Computed values

ωB97X-D3(BJ) predicts that gaseous GeF3Cl (name: chlorotrifluorogermane) has a Ge-F distance (center to ligand) of 1.702 Å, a Ge-Cl distance of 2.083 Å, a Cl-Ge-F angle of 111 degrees and a F-Ge-F angle of 108 degrees.

B3LYP-D4/C-PCM gives the second transition state in the aqueous cleavage of the Ge-F bond of [GeF5-F]²⁻ by acid hydrolysis with H3O⁺ (3 further explicit waters, etchant at 1 mol/L, dissociative path; at this point: Ge-O forms) a Ge-F distance (bond to the leaving group) of 5.181 Å, a magnitude of the imaginary frequency of 76 cm-1, a Ge-O distance (forming bond) of 3.311 Å and an angle between the forming bond and the bond to the leaving group of 55 degrees.

ωB97X-D3(BJ) predicts that gaseous GeF(OH)⁻ (doublet, anion of: fluoro(hydroxo)germanium) has a Ge-F distance of 1.863 Å, a Ge-O distance of 1.871 Å and a F-Ge-O angle of 92 degrees.

ωB97X-D3(BJ) predicts that gaseous GeF2Cl (name: chlorodifluorogermyl radical) has a Ge-F distance (center to ligand) of 1.728 Å, a Ge-Cl distance of 2.134 Å, a Cl-Ge-F angle of 108 degrees and a F-Ge-F angle of 105 degrees.

PBE0-D3(BJ) predicts that gaseous GeF4(NH3) has a Ge-F distance (centre to ligand) of 1.716 Å, a Ge-N distance (centre to ligand) of 2.115 Å, an intrinsic atomic orbital charge on the central Ge of 1.93 e and a Bader charge on the central Ge of 2.70 e.

ωB97X-D3(BJ) gives gaseous GeFCl3⁺ (doublet, cation of: trichlorofluorogermane) a Ge-F distance of 1.680 Å, a shortest Ge-Cl distance (center to ligand) of 2.042 Å, a longest Ge-Cl distance (center to ligand) of 2.166 Å, a smallest Cl-Ge-Cl angle of 77 degrees, a largest Cl-Ge-Cl angle of 118 degrees and a smallest Cl-Ge-F angle of 110 degrees.

ωB97X-D3(BJ) gives gaseous GeFBr3⁺ (doublet, cation of: tribromofluorogermane) a Ge-F distance of 1.689 Å, a shortest Ge-Br distance (center to ligand) of 2.194 Å, a longest Ge-Br distance (center to ligand) of 2.312 Å, a smallest Br-Ge-Br angle of 78 degrees, a largest Br-Ge-Br angle of 119 degrees and a smallest Br-Ge-F angle of 110 degrees.

B3LYP-D4/C-PCM gives the intermediate in the aqueous cleavage of the Ge-F bond of Ge(OH)3-F by acid hydrolysis with H3O⁺ (3 further explicit waters, etchant at 1 mol/L, associative path; at this point: adduct) a Ge-F distance (bond to the leaving group) of 1.830 Å.

PBE0-D3(BJ) gives gaseous GeFCl3 a Ge-F distance (centre to ligand) of 1.706 Å, a Ge-Cl distance (centre to ligand) of 2.103 Å, an intrinsic atomic orbital charge on the central Ge of 1.28 e and a Bader charge on the central Ge of 2.17 e.

ωB97X-D3(BJ) gives gaseous GeF2Br⁻ (singlet, anion of: bromodifluorogermyl radical) a Ge-F distance (center to ligand) of 1.807 Å, a Ge-Br distance of 2.508 Å, a Br-Ge-F angle of 96 degrees and a F-Ge-F angle of 95 degrees.

B3LYP-D4/C-PCM gives the intermediate in the aqueous cleavage of the Ge-F bond of [GeF5-F]²⁻ by acid hydrolysis with H3O⁺ (3 further explicit waters, etchant at 1 mol/L, dissociative path; at this point: with the bond broken and nothing in its place) a Ge-F distance (bond to the leaving group) of 5.183 Å.

ωB97X-D3(BJ) predicts that gaseous GeFCl2⁻ (singlet, anion of: dichlorofluorogermyl radical) has a Ge-F distance of 1.804 Å, a Ge-Cl distance (center to ligand) of 2.306 Å, a Cl-Ge-Cl angle of 97 degrees and a Cl-Ge-F angle of 96 degrees.